Q: What does PBEsol give for the (11-20) surface of MoN [P63/mmc] (7.1 Å film)?
A: The surface energy is 2.69 J/m2.

Q: What does PET-MAD-S 1.6 (machine-learned potential) give for the (001) surface of scheelite-type LuVO4 [I41/a] (8.2 Å film)?
A: The surface energy is 0.81 J/m2.

Q: What does MACE-MPA-0 (machine-learned potential) give for the (110) surface of rock-salt TaC [Fm-3m] (6.3 Å film)?
A: The surface energy is 2.73 J/m2.
When TaC (phase not stated) is measured, the mean surface energy is 1.29 J/m² (1373 K).

Task: estimate the r2SCAN result for a LiScTe$_{2}$(11$\bar{2}$0) slab [R3m] (9.2 Å thick) (remark: doubtful: it includes the strain energy of another functional's geometry).
Answer: surface energy 0.08 J/m2

Task: estimate the PBEsol result for a Pt$_{3}$S$_{2}$Se$_{4}$(010) slab [C2/m] (16.7 Å thick).
Answer: surface energy 1.22 J/m2

Q: What does PBE give for a CrMoN$_{2}$(10$\bar{1}$0) slab [P6$_{3}$/mmc] (12.0 Å thick) (remark: doubtful)?
A: The surface energy is 2.01 J/m2.

Q: What does PBE give for a θ-Al$_{2}$O$_{3}$(001) slab (11.0 Å thick)?
A: The surface energy is 1.41 J/m2.
Experiment gives Al2O3 (phase not stated) a mean surface energy of 0.905 J/m² (face).

Q: What does SevenNet-l3i5 (machine-learned potential) give for a ZnSiPAs(11$\bar{2}$0) slab [R3m] (3.9 Å thick)?
A: The surface energy is 0.47 J/m2.

Task: estimate the PET-OMat-S (machine-learned potential) result for the (11-20) surface of GaAl4As3Sb2 [R3m] (4.2 Å film).
Answer: surface energy 0.47 J/m2

Q: What does PBE give for a LuCoMnSi$_{2}$(100) slab [I$\bar{4}$m2] (3.9 Å thick)?
A: The surface energy is 1.84 J/m2.

Q: What does PET-MAD-S 1.6 (machine-learned potential) give for the (11-20) surface of TiCu [P-6m2] (8.1 Å film)?
A: The surface energy is 1.69 J/m2.

Task: estimate the MACE-MPA-0 (machine-learned potential) result for a ScAuGe(10$\bar{1}$0) slab [P6$_{3}$mc] (7.5 Å thick).
Answer: surface energy 1.24 J/m2

Q: What does r2SCAN give for a Ga$_{2}$AsCl(100) slab [Pmn2$_{1}$] (6.0 Å thick) (remark: doubtful: it includes the strain energy of another functional's geometry)?
A: The surface energy is 0.28 J/m2.

Q: What does PBE give for a rhombohedral perovskite CsGeBr$_{3}$(11$\bar{2}$0) slab (4.0 Å thick)?
A: The surface energy is 0.07 J/m2.

Task: estimate the PET-MAD-S 1.6 (machine-learned potential) result for a WSiC$_{2}$(11$\bar{2}$0) slab [R3m] (6.2 Å thick).
Answer: surface energy 2.38 J/m2

Task: estimate the PBEsol result for a rock salt YN(110) slab [Fm$\bar{3}$m] (8.6 Å thick).
Answer: surface energy 2.48 J/m2

Task: estimate the PBE result for a Zr$_{2}$InC MAX phase(10$\bar{1}$0) slab [P6$_{3}$/mmc] (14.4 Å thick) (remark: doubtful: it includes the strain energy of another functional's geometry).
Answer: surface energy 2.14 J/m2

Task: estimate the PBE result for the (10-10) surface of NaBaP [P-62m] (6.8 Å film) (remark: doubtful: it includes the strain energy of another functional's geometry).
Answer: surface energy 0.57 J/m2

Q: What does MACE-MPA-0 (machine-learned potential) give for a B2 CoAl(110) slab [Pm$\bar{3}$m] (14.1 Å thick)?
A: The surface energy is 2.10 J/m2.

Task: estimate the r2SCAN result for a rhombohedral Sb(0001) slab (11.0 Å thick).
Answer: surface energy 0.16 J/m2

Q: What does PW91 give for a rock salt PbTe(001) slab [Fm$\bar{3}$m] (12.9 Å thick) (remark: doubtful: it includes the strain energy of another functional's geometry)?
A: The surface energy is 0.20 J/m2.

Task: estimate the PBEsol result for a MnFe$_{2}$Co$_{2}$(001) slab [C2/m] (8.9 Å thick).
Answer: surface energy 2.95 J/m2

Q: What does PBE give for an α-PbO2-type SnO$_{2}$(100) slab [Pbcn] (4.7 Å thick) (remark: doubtful: it includes the strain energy of another functional's geometry)?
A: The surface energy is 1.64 J/m2.

Q: What does PET-OMat-S (machine-learned potential) give for an AgCo$_{3}$(111) slab [Pm$\bar{3}$m] (6.4 Å thick)?
A: The surface energy is 1.45 J/m2.